Calculated properties

Within r2SCAN meta-GGA, the Ge_Si-Ge_Si complex in beta-N₄Si₃ (P6₃/m, no. 176) (total magnetic moment 1 μB for q = -1 and 0 μB for q = -2, metastable configuration at q = -2) (remark: one charge is never the lowest (negative U); this method missed its lab check) is found to have a (-1/-2) defect level above the top of the valence band of 4.47 eV and a (-1/-2) defect level below the bottom of the conduction band of 0.52 eV. Within r2SCAN meta-GGA, an extra Pt atom in organosilicate glass (SiCOH) with CH2 as a quarter of its bridges (mean over cells' lowest sites) (remark: not checked against measurements; the glass is a bond-switching model) is found to have a (+2/+1) defect level above the top of the valence band of 0.21 eV, a (+1/0) defect level above the top of the valence band of 0.80 eV and a (0/-1) defect level above the top of the valence band of 4.56 eV.